DFT-PBEsol run on KCu₃MnS₄ (space group P-43m, No. 215), +1.5% biaxial (001) strain at constant perpendicular cell length finished: net magnetization = 0.33 μ_B/atom
DFT-PBE run on Ce₂SbO₂ (space group I4/mmm, No. 139), cell parameters taken from Ce₂BiO₂ finished: net magnetization = 0.20 μ_B/atom
vdW-DF run on TiVO4 (space group Pmn21) finished: net magnetization = 0.17 μ_B/atom
DFT-PBE run on CrVO4-type FePO₄, (001) in-plane biaxial strain of -2% finished: net magnetization = 0.81 μ_B/atom
PBE+U run on YMnO₃ (space group P6₃cm, No. 185) finished: net magnetization = 0.80 μ_B/atom [observed: YMnO3 (hexagonal, P63cm): saturation moment per atom = 0.04 μB (in a saturating field, average per Mn over oxygen-deficient strained film on Al2O3 with coexisting ferromagnetic and antiferromagnetic regions, SQUID magnetometry)]
PBE+U run on Mg₂CuV₂O₈ (space group P2₁/c, No. 14) finished: net magnetization = 0.08 μ_B/atom
revPBE run on CuAu-I-type MnPt (remark: not the ground state) finished: net magnetization = 2.14 μ_B/atom
DFT-PBE run on La₂ScTiO₆ (space group Pm, No. 6), cell parameters taken from La₂LuScO₆ finished: net magnetization = 0.10 μ_B/atom
DFT-r2SCAN run on MnTe (space group R-3m, No. 166) finished: net magnetization = 0.00 μ_B/atom
PBE+U run on GdAsO₃ (space group P2₁/c, No. 14) finished: net magnetization = 1.40 μ_B/atom
DFT (LDA) run on RuFe2Ni (space group P4/mmm), at 10 GPa finished: net magnetization = 1.18 μ_B/atom
DFT-PBEsol run on Hf₂TiVO₈ (space group Cm, No. 8) finished: net magnetization = 0.08 μ_B/atom
HSE03 run on KCoF₃ (space group P4/mmm, No. 123), external pressure of 6 GPa finished: net magnetization = 0.00 μ_B/atom
optB88-vdW run on AsVSe₄ (space group P-6m2, No. 187) finished: net magnetization = 0.16 μ_B/atom
LAK run on TiMnO₄ (space group Cmmm, No. 65) finished: net magnetization = 0.50 μ_B/atom
LDA (VWN) run on EuCo2Si2 (space group I4/mmm) finished: net magnetization = 1.36 μ_B/atom